Q: What does r²SCAN+U give for Mn₂TiO₆ [P4₂/mnm, #136]?
A: The modulus of rigidity (G) is 123 GPa and the elastic modulus is 314 GPa.

Task: estimate the r2SCAN meta-GGA result for Ti₄GaN₂ [Cmcm, #63].
Answer: modulus of rigidity (G) 121 GPa and elastic modulus 300 GPa

Task: estimate the r²SCAN+rVV10 result for gallium(II) sulfide [R3̄m, #166].
Answer: modulus of rigidity (G) 23 GPa and elastic modulus 57 GPa

Task: estimate the r²SCAN+rVV10 result for ZnBeS2 [Pna21].
Answer: modulus of rigidity (G) 49 GPa and elastic modulus 125 GPa

Q: What does r2SCAN meta-GGA give for Ta4Rh9Pt7 [Pmm2]?
A: The modulus of rigidity (G) is 134 GPa and the elastic modulus is 347 GPa.

Q: What does r2SCAN meta-GGA give for Co₈Mn₇CrS₁₆ [P4̄, #81]?
A: The modulus of rigidity (G) is 23 GPa and the elastic modulus is 61 GPa.

Task: estimate the r2SCAN meta-GGA result for layered perovskite strontium pyroniobate [Cmc2₁, #36].
Answer: modulus of rigidity (G) 62 GPa and elastic modulus 155 GPa

Q: What does DFT (PBEsol) give for Mg3In2Si3O12 [Pnma]?
A: The modulus of rigidity (G) is 60 GPa and the elastic modulus is 153 GPa.

Q: What does r2SCAN meta-GGA give for ZrBe₂C₂ [P3̄m1, #164]?
A: The modulus of rigidity (G) is 201 GPa and the elastic modulus is 460 GPa.

Task: estimate the r2SCAN meta-GGA result for CsTa₁₄Si₁₄N₃₅ [P6̄, #174].
Answer: modulus of rigidity (G) 47 GPa and elastic modulus 119 GPa

Task: estimate the r2SCAN meta-GGA result for Al3TaW3N8 [P63/mmc].
Answer: modulus of rigidity (G) 231 GPa and elastic modulus 553 GPa

Task: estimate the r2SCAN meta-GGA result for Fe2N [P-1].
Answer: modulus of rigidity (G) 78 GPa and elastic modulus 204 GPa

Task: estimate the r²SCAN+rVV10 result for K₂CaBr₄ [Pbam, #55].
Answer: modulus of rigidity (G) 9 GPa and elastic modulus 24 GPa

Q: What does r²SCAN+rVV10 give for BaInAsTe [P2₁/c, #14]?
A: The modulus of rigidity (G) is 13 GPa and the elastic modulus is 33 GPa.

Q: What does r²SCAN+U give for zinc metatitanate [Imma, #74]?
A: The modulus of rigidity (G) is 57 GPa and the elastic modulus is 154 GPa.

Task: estimate the r2SCAN meta-GGA result for SrBe₂SiO₅ [P31c, #159].
Answer: modulus of rigidity (G) 94 GPa and elastic modulus 232 GPa